Computed values

crystal & symmetry & case & functional & remark & surface formation energy [J m⁻²] \\
\hline
(110)-oriented Pt₂YCa surface & Fm3̄m & 9.7 Å thin film & HSE06 & doubtful: it includes the strain energy of another functional's geometry & 0.91 \\